First-principles data

With PBE, we obtain for the (100) face of tetragonal KLaTi2O6 (#121) (thickness t = 8.3 Å) a valence band maximum below the vacuum level of 5.95 eV.
With PBEsol+D3(BJ), we obtain for a (110) film of InSb (about 9 Å thick, with P for the outermost Sb) a valence band maximum below the vacuum level of 4.82 eV.
Calculations on the (11-20) face of rhombohedral B2NP (#160) (thickness t = 5.8 Å) with optB88-vdW yield a valence band maximum below the vacuum level of 5.59 eV.
When TiO2 (anatase, I41/amd) is measured, the ionisation energy is 7.3 eV (valence band maximum relative to vacuum). With PBEsol, we obtain for the (10-11) face of trigonal titanium(IV) oxide (TiO2) (#154) (thickness t = 3.9 Å) a valence band maximum below the vacuum level of 7.47 eV.
With HSE06, we obtain for the (110) face of rock salt magnesium selenide (thickness t = 11.7 Å) a valence band maximum below the vacuum level of 5.57 eV.
In the lab, AlSb (F-43m) shows an ionisation energy of 5.2 eV. With PBEsol, we obtain for the (10-10) face of wurtzite aluminium antimonide (thickness t = 11.3 Å) a valence band maximum below the vacuum level of 4.88 eV.
With HSE06@PBE, we obtain for the (11-20) face of trigonal ordered GaP0.5As0.5 (#156) (thickness t = 7.8 Å) a valence band maximum below the vacuum level of 5.72 eV.
With r²SCAN, we obtain for a (100) film of ZrO2 (about 10 Å thick) a valence band maximum below the vacuum level of 7.63 eV.